Computed values

r2SCAN run on Ta₄Ga₂N (Pbam, #55), neutral gallium vacancy, 28-atom host supercell, chemical potentials taken from the elemental phases finished: ΔEf = 3.3 eV
PET-OMat-S (machine-learned potential) run on Na₂BiSbTe₄ (P2/m, #10), neutral tellurium vacancy (next to 2 Bi, 3 Na and 1 Sb), 32-atom host supercell, chemical potentials taken from the elemental phases finished: ΔEf = 1.7 eV
MACE-MPA-0 (machine-learned potential) run on Zr₃Ti₃Ge₂P (P6̄2m, #189), neutral titanium vacancy, 27-atom host supercell, chemical potentials taken from the elemental phases finished: ΔEf = 2.3 eV
LDA run on Ga6Al2N3As5 (P1), neutral Ga vacancy (site 4 of 6), 32-atom cell, from the pure elements (remark: doubtful: it includes the strain energy of another functional's geometry) finished: ΔEf = 1.8 eV
HSE06 run on Ba2Mg3Ag (R-3m), neutral Ag vacancy, 24-atom cell, from the pure elements (remark: doubtful: it includes the strain energy of another functional's geometry) finished: ΔEf = 0.9 eV
HSE06 run on Ba₂SiSe₅ (Cm, #8), neutral selenium on the silicon site, 32-atom host supercell, chemical potentials taken from the elemental phases (remark: doubtful: it includes the strain energy of another functional's geometry) finished: ΔEf = 3.1 eV
MACE-MPA-0 (machine-learned potential) run on Ba2TiRuO6 (I4/mmm), neutral O interstitial, 30-atom cell, from the pure elements finished: ΔEf = 1.9 eV
r2SCAN run on Ti₃V₂CN₄ (I4mm, #107), neutral nitrogen vacancy (site 2 of 4), 50-atom host supercell, chemical potentials taken from the elemental phases finished: ΔEf = 2.6 eV
vdW-DF3-opt1 run on CaPd2Ag4 (I4/mmm), neutral Pd-on-Ag antisite, 28-atom cell, from the pure elements (remark: doubtful: it includes the strain energy of another functional's geometry) finished: ΔEf = -0.2 eV
PET-OMAD-S (machine-learned potential) run on MgLaRu (P31m, #157), neutral lanthanum vacancy, 27-atom host supercell, chemical potentials taken from the elemental phases finished: ΔEf = 3.6 eV
LDA run on Ti₃CuAl₂ (P2/m, #10), neutral aluminum on the copper site, 24-atom host supercell, chemical potentials taken from the elemental phases (remark: doubtful: it includes the strain energy of another functional's geometry) finished: ΔEf = -0.9 eV
HSE06 run on CaLaY2Ru (P4/mmm), neutral Ca vacancy, 30-atom cell, from the pure elements (remark: doubtful: it includes the strain energy of another functional's geometry) finished: ΔEf = 1.1 eV
SOGGA11 run on Ca₅CoO₆ (C2/m, #12), neutral interstitial hydrogen, 36-atom host supercell, chemical potentials taken from the elemental phases (remark: doubtful: it includes the strain energy of another functional's geometry) finished: ΔEf = 0.6 eV
N12 run on ordered Ga₀.₇₅Al₀.₂₅Sb (P4̄m2, #115), neutral gallium interstitial, 32-atom host supercell, chemical potentials taken from the elemental phases (remark: doubtful: it includes the strain energy of another functional's geometry) finished: ΔEf = 1.2 eV
HSE06 run on Hf₄IrZn₃ (Pmmm, #47), neutral hafnium vacancy (next to 8 Zn), 32-atom host supercell, chemical potentials taken from the elemental phases (remark: doubtful: it includes the strain energy of another functional's geometry) finished: ΔEf = 0.9 eV
N12 run on V₅P₃ (P6₃/mcm, #193), neutral vanadium interstitial, 32-atom simulation cell, P-rich chemical potentials (remark: doubtful: it includes the strain energy of another functional's geometry) finished: ΔEf = 3.5 eV